Calculated properties

Formula & Symmetry & System & Method & Remark & Harmonic mean of the directional hole effective masses [m₀] \\
\hline
ordered Mg₀.₈Zn₀.₂Se₀.₂Te₀.₈ & R3m & - & AM05 & - & 0.385 \\
ZrMgAg₂SeS₃ & Pm & - & HSE & doubtful & 0.516 \\
scandium dioxide & C2/m & ε_biax = +2.4% in the (001) plane & BLYP & - & 1.624 \\
C₁₆H₂₂O₈ & P-1 & at 3 gigapascals & LDA & - & 1.868 \\
HfLaSbO₆ & P312 & - & HSE & doubtful & 3.049 \\
Zn₆SSeTe₄ & Cm & - & r²SCAN & - & 0.305 \\
aluminum zinc tin nitride Al₂ZnSnN₄ & Pm & - & mBEEF & - & 0.589 \\
scheelite-type zirconium orthogermanate & - & - & GGA-PBEsol & doubtful & 1.459 \\